TASK gives an O vacancy near the (0001)-oriented 4H-SiC/Al2O3 interface (5.9 Å into the amorphous Al2O3 from interface 1, the Si face, (0001), of 4H-SiC against Al2O3, at a site bonded to 3 Al) (remark: one site in one model; a metastable level in HSE06; includes a wider rearrangement of the stack; not converged with the cell's size; a lower structure may be missing; the same calculation in HSE06 missed its lab check) a transition level above valence band of 4H-SiC (+2/+1) of 2.40 eV.
hybrid DFT (HSE06) gives interstitial hydrogen near the 4H-SiC(1-100)/SiO2 interface (0.1 Å into the 4H-SiC from interface 1, bonded to 1 O at charge +1, bonded to 1 O at charge -1) (remark: one site in one model; the H stays a proton, with its electrons on the stack's own atoms; its depth differs with its charge; this method missed its lab check) a transition level above valence band of 4H-SiC (0/-1) of 2.33 eV, a transition level below conduction band of 4H-SiC (0/-1) of 0.80 eV, a transition level above valence band of amorphous SiO2 (0/-1) of 4.48 eV and a transition level below conduction band of amorphous SiO2 (0/-1) of 2.99 eV.